| crystal | space group | case | theory | remark | result |
|---|---|---|---|---|---|
| HfSiO4 | #141 | H_i–Y_Hf complex, charge -1, spin 1/2, about C1 symmetry, nucleus: O with 1 Si at 1.64 Å and 2 Hf at 2.12 to 2.28 Å, 2.02 Å from the atom with the most spin | r2SCAN on HSE06 geometries | this charge is never the stable one; in a test radical the isotropic part was over 25% off the all-electron value | isotropic ¹⁷O hyperfine coupling a -40.8 MHz; axial ¹⁷O hyperfine coupling b (A∥ = a + 2b) -13.9 MHz |
| Mo | #229 | random distribution of F on the Mo sublattice, 6.0 per 100 lattice sites, atoms at rest, averaged over directions | PBEsol + Kubo-Greenwood | many defects may have changed form on relaxing | residual resistivity 49.1 μΩ cm; residual resistivity per defect concentration 8.2 μΩ cm per % of sites |
| CH3CH2CH2CH(a) → CH3CH2CH2C(a) + H(a) on the Pt(111) facet | - | - | r2SCAN+rVV10//rev-vdW-DF2 | the same calculation in rev-vdW-DF2 missed its lab check | activation barrier from the adsorbed reactant 0.10 eV |
| complex of hydrogen with silicon-site boron close to where Si4O5N2 meets (001)-oriented Si | - | 3.5 Å into the Si from interface 1 | HSE06 hybrid DFT | one site in one model; this method missed its lab check | isotropic Si-29 hyperfine coupling of the atom with the most spin (charge state -1) -218.8 MHz |